First-principles data

Task: estimate the r2SCAN+rVV10 result for a surface Ru atom (bonded to O and 9 Ru, and to Ti of the adsorbate; 1.2 Å below the adsorbate-free surface's top heavy atom) beside intact adsorbed TiBr4 on Ru(0001) with one hcp-bound O atom per four top-layer Ru atoms (2×2 periodicity) (adsorption density 0.99 nm⁻²) (remark: partly dissociated, with a bond stretched by over 18%; at best metastable, as a reacted form is lower; a bond of the surface opens).
Answer: length of the Ru–O bond 2.18 Å, shortest Ru–Ru bond 2.54 Å, longest Ru–Ru bond length 2.76 Å and r(Ru_surf–Ti_ads) 2.63 Å